r2SCAN ΔSCF on r2SCAN+rVV10 geometries gives a surface Zn atom (bonded to 3 O, and to F of the adsorbate; 1.0 Å below the adsorbate-free surface's top heavy atom; one of 3 alike) beside reacted MoF6 (split into F5MoO (with O from the slab, on Zn) and F (on Zn)) on bare w-ZnO(10-10) (adsorption density 0.75 nm⁻²) (remark: its lab check passed, but had no case like this; other products may be lower) a ΔBE(Zn 2p3/2) vs. the substrate peak of 0.21 eV, an initial-state contribution to the Zn 2p3/2 core-level shift relative to the substrate peak of -0.02 eV and a final-state (screening) contribution to the Zn 2p3/2 binding energy shift from the substrate line of 0.23 eV.